Simulation summary

* m-HfO₂, Zr–vacancy complex (Zr_Hf–V_O), charge +2, on the O site with 3 Hf at 2.04 to 2.14 Å, atom: Hf with 6 O at 2.02 to 2.15 Å, 2.3 Å from the defect: r2SCAN ΔSCF (remark: such values missed their lab check, which had only other elements; the frozen core may make Hf's shifts 10 to 20% too large) Hf 4f core-level shift relative to the perfect crystal 0.55 eV, initial-state Hf 4f binding-energy shift with respect to the pristine crystal 0.52 eV, screening contribution to the Hf 4f binding-energy shift with respect to the pristine crystal 0.03 eV